Task: estimate the PBEsol ΔSCF on r2SCAN+rVV10 geometries result for a C atom (in C7H11HfN; bonded to H, 2 C and Hf; one of 5 alike) of the adsorbed product of the step O-Hf(C5H5)(NMe2)2* + H → O-Hf(C5H5)(NMe2)* + HNMe2 (earlier: HfCp(NMe2)3 binds at O-H and loses NMe2 as HNMe2) on α-cristobalite SiO$_2$(101) surface with 4.9 single silanol groups per nm² (adsorption density 0.61 nm⁻²) (remark: not checked against measurements; the product may have lower forms).
Answer: C 1s BE shift from gas-phase CpHf(NMe2)3 (reference atom: C bonded to H, 2 C and Hf) -0.27 eV